Calculated properties

formula & system & theory & remark & result \\
\hline
Ga$_2$O$_3$ in the amorphous phase & Ga atom (bonded to 4 O at 1.78 to 1.93 Å), defect-free quenched configuration #7 & r²SCAN with semicore states & such values missed their lab check; a learned potential made the glass & ⁷¹Ga C_Q 27.0 MHz \\
amorphous Ga-Zn-O with Ga:Zn = 2:1 & Ga atom (bonded to 5 O; to 4 O without the defect; 3.55 Å from the defect) at an O vacancy holding two H (charge 0; as two H on metals; the missing O was bonded to 2 Ga and 1 Zn; nearest metals Ga at 2.0 Å, Zn at 2.0 Å, Ga at 2.3 Å, Ga at 3.2 Å and Ga at 3.2 Å) & DFT-r2SCAN & such values missed their lab check; a learned potential made the glass & ⁷¹Ga C_Q -19.7 MHz; asymmetry parameter of the nuclear quadrupole interaction 0.23 \\